Simulation summary

- CaYPd4 [F-43m]: r2SCAN meta-GGA NN Pd–Pd separation 2.71 Å, Ca–Pd nearest-neighbor distance 3.17 Å, Y–Pd nearest-neighbor distance 3.17 Å
- KRaSiO3(OH) [P2_1]: r2SCAN meta-GGA avg. Bader charge (K) 0.85 e, avg. Bader charge (Ra) 1.68 e, avg. Bader charge (H) 0.62 e, avg. Bader charge (Si) 3.29 e, avg. Bader charge (O) -1.61 e
- LiTl2AgSe2 [Ibam]: r2SCAN meta-GGA r2SCAN-calculated gap in the absence of spin-orbit effects 0.99 eV
- (NH4)2CrF5·6H2O [P-3c1]: r²SCAN+U+rVV10 shifted to the HSE06 gap direct optical absorption onset E_onset at 1 μm⁻¹ 7.42 eV, theoretical absorption onset energy minus bandgap 1.42 eV, direct optical absorption onset E_onset at 10 μm⁻¹ 7.51 eV, direct optical absorption coefficient α at λ = 589 nm 0.00 per μm, ideal PCE at 0.5 μm absorber thickness (direct transitions only) 0.0 %
- vacancy-ordered double perovskite Cs2TeCl6: r²SCAN+rVV10 Te–Cl nearest-neighbor distance 2.55 Å, Cs–Cl nearest-neighbor distance 3.67 Å
- lead cadmium bromide (Pb2CdBr6) [P-3]: r²SCAN shifted to the HSE06 gap + spin-orbit coupling refractive index extrapolated to infinite wavelength 2.23, electronic contribution to the dielectric constant 4.95, index of refraction n for 589 nm light 2.35, long-wavelength birefringence 0.106, birefringence at 589 nm 0.132, V_d 13
- C26H36Cd2N2S6 [P-1]: r²SCAN+rVV10 EFG tensor eigenvalue V_zz for N -0.182 ×10²¹ V/m², asymmetry parameter η of the N EFG tensor 0.98, N quadrupolar coupling constant C_Q (absolute value) 0.090 MHz, highest ν_NQR(N) 0.090 MHz, EFG tensor eigenvalue V_zz for Cd 9.62 ×10²¹ V/m², asymmetry parameter η of the Cd EFG tensor 0.37
- sigma-Ni2P2O7: r²SCAN+U magnetization M 0.0 μ_B/atom
- Cr(OH)3 [R-3]: r²SCAN+U shifted to the HSE06 gap refractive index extrapolated to infinite wavelength 1.82, electronic contribution to the dielectric constant 3.32, index of refraction n for 589 nm light 1.85, long-wavelength birefringence 0.000, birefringence at 589 nm 0.000, V_d 39
- Sr2GaRuO6 [C2/m]: r2SCAN meta-GGA highest spin moment in any atom-centred sphere 1.53 μ_B
- palladium gold telluride (PdAu2Te4) [Imma]: r²SCAN+rVV10 hyperbolic bandwidth 0.00 eV, avg. Im ε_inter for λ from 800 to 2500 nm 37
- Pb2Ge(SeO3)4 [P2_1/c]: r2SCAN meta-GGA Se–O nearest-neighbor distance 1.67 Å, Ge–O nearest-neighbor distance 1.88 Å, Pb–O nearest-neighbor distance 2.35 Å